Calculated properties

rhenium triboride (space group R3̄m) was studied in vdW-DF3-opt2, where its computed band gap equals 0.0 eV.